DFT results

| Crystal | Space group | Case | Functional | Result |
|---|---|---|---|---|
| MgFeF$_6$ | R$\bar{3}$, rhombohedral | +2.4% biaxial strain in (0001), no Poisson relaxation | r2SCAN+rVV10 | density of states within about 0.2 eV of the Fermi level 0.613 states/eV per atom; spin polarisation near the Fermi level 100 %; largest spin moment on one atom 3.392 μB; energy relative to the unstrained cell 1.894 meV/atom; mean in-plane stress, positive in tension 1.115 GPa |
| SnGe$_2$C | R3m, rhombohedral | external pressure of 6 GPa | r2SCAN meta-GGA | density of states within about 0.2 eV of the Fermi level 0.035 states/eV per atom |
| molybdenum monophosphide (MoP) | P$\bar{6}$m2, hexagonal | under +1.5% shear between [11$\bar{2}$0] and [1$\bar{1}$00] | r2SCAN meta-GGA | density of states within about 0.2 eV of the Fermi level 0.377 states/eV per atom; mean Fermi velocity 6.333 10⁵ m/s; Drude plasma energy (mean over directions) 5.486 eV; resistivity times mean free path, ρλ (mean over directions) 11.45 10⁻¹⁶ Ω m²; energy relative to the unstrained cell 1.214 meV/atom; shear stress 1.787 GPa |
| Ba$_4$TeSI$_2$ | P2/m, monoclinic | - | HSE06 hybrid DFT | density of states within about 0.2 eV of the Fermi level 0.427 states/eV per atom |